Crystal; Symmetry; Case; Theory; Remark; Result
Si; -; Se–Zn defect pair (Se_{Si}–Zn_{Si}), charge +1, spin 1/2, about Cs symmetry, nucleus: Si with 1 Zn at 2.33 Å and 3 Si at 2.33 to 2.34 Å, 4.0 Å from the atom with the most spin; DD-PBE0 on HSE06 geometries; "probably depends on the cell's size; rough, as it's sensitive to the k-mesh; the isotropic part lacks core polarization"; "isotropic HFCC of ²⁹Si 7.97 MHz; anisotropic ²⁹Si hyperfine constant b (A∥ = a + 2b) -1.31 MHz"
N_i point defect near the interface of a-HfO₂ on a-InGaZn₄O₇; -; 0.6 Å into the amorphous HfO2 from interface 2, bonded to 3 O at charge +5, bonded to 1 Hf + 1 In + 1 O + 1 Zn at charge -1; hybrid DFT (HSE06); one site in one model; "net spin moment of the cell at charge 0 1 Bohr magnetons; nearest-neighbour distance of the N atom (N–O), q = 0 1.319 angstrom; IAO-based partial atomic charge on N at total charge 0 -0.56 e; highest Hirshfeld atomic spin density, on O, q = 0 0.41 Bohr magnetons"
monoclinic (P21/c) HfO2 with Ca on 6.25% of the cation sites and compensating vacancies on 3.12% of the O sites; -; clamped to the polar phase's (001) plane at 0% biaxial strain, in its own lowest orientation, one quasi-random Hf30Ca2O62 cell; DFT-LDA; not checked against measurements; energy difference from the polar Pca2_1 film, E − E_film(Pca2_1) -23.1 meV per formula unit
clean AlAs (110) facet; -; "reaction Ga(C2H5)3(g) → Ga(C2H5)2* + C2H5* (dissociative adsorption; Ga(C2H5)2 goes to the As atom and C2H5 to the Al atom) at two bonded surface atoms (bare Al and bare As), A = 1.36 nm² per surface cell"; r²SCAN+rVV10; -; "ZPE shift of the forward reaction barrier, from the adsorbed state 0.02 eV; change in the transition-state energy on including ZPE, versus separated reactants 0.02 eV; zero-point vibrational energy (ZPVE) correction to the adsorption energy of the reactant before it reacts 0.00 eV; ΔE_ZPE of the product state, referenced to the separated reactants 0.01 eV"
β-Si₃N₄(0001) surface terminated with 6.0 NH₂ and 6.0 NH per nm²; -; "band of the Si-N stretch of NH2 bonded to Hf and Si (mixed with the Si-N stretch of NH bonded to Hf and Si; symmetric Si-N stretch of N bonded to Hf and two Si; the higher in wavenumber of 2 such; 2 modes per cell) at the reacting site after the step N-H* + N-HfCl3* → (N)2HfCl2* + HCl (earlier: HfCl4 binds at N-H and loses Cl as HCl), in-plane cell area of 1.5 nm²"; r²SCAN+rVV10; "such values missed their lab check in r2SCAN+rVV10; the product may have lower forms"; "intensity-weighted centroid of the harmonic frequencies 817 cm^-1; harmonic frequency ω of the deuterated analog (D for H) 801 cm^-1"
clean Ir(111); -; band of the bend of IrH bonded to 9 Ir (2 modes per cell) at the reacting site after the step OH* → O* + H* (earlier: OH is adsorbed alone), in-plane cell area of 1.0 nm²; DFT (PBEsol); "such values missed their lab check in r2SCAN+rVV10; the product may have lower forms"; intensity-weighted centroid of the harmonic frequencies 388 cm^-1
free-standing (001) slab of monoclinic (P21/c) Hf₀.₅Zr₀.₅O₂ with 6 cation layers; -; alternate Hf and Zr planes, 2×1 cell, no passivation, 2 Sm for Hf and 1 V_O per 53 Å² of cell area, dopants just beneath the outermost cation layer of the face with the lower vacuum level before doping; one-shot HSE06 on r²SCAN+rVV10 orbitals and geometries; "not checked against measurements; the k-mesh can miss a band edge; 4f levels left out"; "ionization potential, face with the higher vacuum level before doping 8.89 eV; ionisation energy at the face with the lower vacuum level before doping 7.72 eV; E_A at the face with the higher vacuum level prior to doping 4.00 eV; electron affinity at the face with the lower vacuum level before doping 2.83 eV; calculated band gap (counting any surface states) 4.89 eV"
H/GaN(0001), with the reaction site excluded from the H coverage; -; "reaction NH3(g) + CH3* → NH2* + CH4(g) (exchange with a surface group; the molecule's H atom bonds to the surface group's C atom, and the rest of the molecule stays on the surface) at a surface Al atom next to Ga, θ_H = 0.75 ML, neighbouring Ga site occupied by H, cell area 1.05 nm²"; r²SCAN+rVV10; not checked against measurements; "adsorption energy of the reactant before it reacts (negative values mean binding) -2.01 eV; net reaction energy including product desorption, from separated reactants to separated products -1.13 eV; ΔE_rxn from the separated reactants to the adsorbed products, prior to desorption -1.44 eV; desorption energy of the volatile product 0.31 eV"
4H-SiC; -; Ta at an interstitial site (Taᵢ), 4H polytype, charge +2, spin 1/2, about Cs symmetry, nucleus: C with 4 Si at 1.84 to 1.89 Å, 3.96 Å from the atom with the most spin, mean of 2 alike; hybrid DFT (HSE06); -; "¹³C Fermi contact term a 17.5 MHz; ¹³C anisotropic hyperfine parameter b (A∥ = a + 2b) 1.40 MHz; atomic spin population (Voronoi partitioning) 0.013 electrons; local s-channel spin population (PAW-sphere projection) 0.003 electrons; p-orbital spin population in the atom's PAW sphere 0.006 electrons"
SiBr₂Cl* → SiBrCl* + Br* on the Si-terminated Mo₅Si₃(110) surface; -; -; rev-vdW-DF2; "the saddle has no imaginary mode on a rigid slab; the saddle is mainly another motion than the bond's breaking"; "d_TS(Si-Br), breaking bond 2.40 angstrom; Bader charge on the adsorbate in the transition state (net) -0.40 e; ZPE correction to E_a,fwd -0.01 eV"
hydroxyl-terminated hexagonal La₂O₃(0001) with a surface OH density of 10.0 nm⁻²; -; "band of the bend of OH bonded to three La (mixed with the antisymmetric La-O stretch of OH bonded to three La; the 5th highest in wavenumber of 6 such; 6 modes per cell), in-plane cell area of 1.2 nm²"; DFT (PBEsol); "not checked against measurements; one of several forms of this termination"; IR intensity per cell with the field normal to the surface 21 km/mol
2H-WSe₂; -; O–H defect pair (O_{Se}–Hᵢ), 2H polytype, at the measured lattice, charge 0, C3v symmetry, local vibrational mode: the highest of 4, mainly a stretch of O-H; hybrid DFT (HSE06); -; harmonic vibrational frequency (72-site supercell, single k-point) 3344 cm^-1
surface reaction SiH₂Cl_ads → SiHCl_ads + H_ads on Ti₅Si₃(0001), Si/Ti termination; -; -; RPBE//rev-vdW-DF2; "not checked against measurements; the program warned about an electronic state"; ΔE of reaction with adsorbates at infinite separation -0.76 eV
gas-phase reaction LaCp2(SMe) → LaCp2 + SMe; -; -; a collision-limit estimate on PBE0-D3(BJ); not checked against measurements; "log10 of an upper bound on the high-pressure rate constant in s⁻¹ at 200 °C -20.2; log10 of an upper bound on the high-pressure rate constant in s⁻¹ at 300 °C -13.3; log10 of an upper bound on the high-pressure rate constant in s⁻¹ at 400 °C -8.5"
GaN; -; As–B defect pair (As_{N}–B_{Ga}), charge 0, Cs symmetry, local vibrational mode: the 5th highest of 5, mostly of atoms other than the defect's B, in a phonon gap; DFT (r2SCAN); -; "modal KE fraction (As neighbour, 2.02 Å from defect B) 0.40; normalised kinetic energy distribution (KED) weight of the Ga atom contributing more to the mode out of 2 nearby 0.27; modal KE fraction (nearby Ga, lower value of 2) 0.09"
an intermediate of the gas-phase ligand exchange Ti(N(CH3)2)4 + SiH2I2 → Ti(N(CH3)2)3I + SiH2IN(CH3)2; -; singlet, with both the old and the new bonds; r²SCAN-D4//ωB97X-D3(BJ); not checked against measurements; enthalpy relative to the separated reactants at 298 K -15.2 kJ/mol
the reaction Ti(N(CH3)2)4* → Ti(N(CH3)2)3* + N(CH3)2* on Si-terminated C54-TiSi2(111) precovered with 7.7 CH3 per nm²; -; 1.82 nm² cell; optB88-vdW//rev-vdW-DF2; "the same calculation in rev-vdW-DF2 missed its lab check on clean surfaces' barriers; the barrier may be too high, as the path starts above the reactants' lowest state; the surface itself rearranges; the layer rearranges into a higher form than its reference, and a lower one may exist"; apparent activation energy relative to the gas-phase reactant 1.45 eV
fluorinated wurtzite ZnO(0001) with 5.6 bridging F per nm²; -; etch step *ZnF + HF(g) → *ZnF-F + H (on 1 O), where F is shared with Zn and Zn (HF splitting its H-F bond), before the step the site Zn has bonds of 1.93, 1.93 and 1.94 (to O) and 2.07 Å (to F), 1.08 nm² slab cell; HSE06-D3(BJ)//r²SCAN+rVV10; the polar slab has an unscreened field; "calculated energy gap E_g of the thin slab with its surface states prior to the reaction 2.91 eV; energy of the highest occupied state of the initial slab, referenced to vacuum -7.64 eV; LUMO level of the slab before the etch step (E_vac = 0) -4.73 eV; calculated E_g of the thin slab at the TS, surface states included 2.93 eV; calculated HOMO–LUMO gap of the thin slab with the reaction products adsorbed, including surface states 2.93 eV"
pristine MgO(100) surface; -; reaction MgCl2(NMe3)* + NMe3(g) → MgCl2(NMe3)2* at a top Mg atom (originally bonded to 5 O), surface area of 1.41 nm² per cell; rev-vdW-DF2//r²SCAN+rVV10; "not checked against measurements; a state may be metastable"; reaction energy ΔE for taking up the ligand -0.29 eV
gaseous Ir(SiH3)(CO)2; -; name: dicarbonyl(silyl)iridium; binary-encounter-Bethe (BEB) theory on G0W0 levels//ωB97X-D3(BJ); not checked against measurements; "ionization rate constant K_iz for Maxwellian electrons at T_e = 2 eV 8e-16 m³/s; ionization rate constant K_iz for Maxwellian electrons at T_e = 3 eV 5.3e-15 m³/s; ionization rate constant K_iz for Maxwellian electrons at T_e = 5 eV 2.9e-14 m³/s; ionization rate constant K_iz for Maxwellian electrons at T_e = 10 eV 1.4e-13 m³/s"
N dangling bond with three Al back bonds close to the interface of Al₂O₃ on (0001) Al₀.₂₅Ga₀.₇₅N; -; 1.1 Å into the Al0.25Ga0.75N from interface 2, the N face, (000-1), of Al0.25Ga0.75N against Al2O3, total charge 0, reaction: N-H → bare N + H on a nearby anion; HSE06 + transition-state theory with a kT/h prefactor; "one path at one site in one model; not checked against measurements"; "log₁₀ of the forward reaction rate (s⁻¹) including zero-point energy at 125 °C -5.4; log₁₀ of the forward reaction rate (s⁻¹) including zero-point energy at 400 °C 2.3; log10(k_reverse [s⁻¹]) at 125 °C, incl. ZPE 9.8; log10(k_reverse [s⁻¹]) at 400 °C, incl. ZPE 11.3"
amorphous In-Ga-Zn oxide (In:Ga:Zn = 1:4:1); -; "Ga atom (neighbours O at 1.84, 1.86 and 1.86 Å; nearest metal Ga at 2.66 Å; 1.75 Å from the defect) with the most spin in its sphere at an O vacancy with one H 3.0 Å away (charge 0; as a hydroxyl; the missing O was bonded to 1 In and 2 Ga; the metals nearest to the vacant site are Ga at 1.4 Å, In at 1.7 Å, Ga at 1.7 Å, Ga at 3.3 Å and Ga at 3.4 Å)"; HSE06 on r²SCAN geometries; "a learned potential made the glass; it may ionize in a larger cell"; "l = 0 component of the spin population in the atom's PAW augmentation sphere 0.096 electrons; p-orbital spin population in the atom's PAW sphere 0.076 electrons; d contribution to the atomic spin moment inside the PAW sphere 0.008 electrons"
anatase TiO₂(001) hydroxylated to 4.7 terminal OH groups/nm²; -; "S atom (in SH; bonded to H, and to Ti of the surface; accepting an H bond from O) of the adsorbed product of the step OH* + H2S → SH* + H2O, surface concentration Γ = 0.78 nm⁻²"; r²SCAN+rVV10; "the real surface's full reconstruction is left out; the product may have lower forms"; "bonded S–H distance 1.35 angstrom; S–Ti bond length to the surface 2.38 angstrom; H···A hydrogen-bond length (accepted from O) 1.94 angstrom; z − z(top heavy atom of the adsorbate-free surface) 0.7 angstrom"
MgZnSe₂; P-4m2, No. 115; Cl at an interstitial site (Clᵢ), chemically ordered alloy; r²SCAN+rVV10; a lower state may be missing; "unpaired electron count at charge 0 1; unpaired electron count at charge -1 0.0"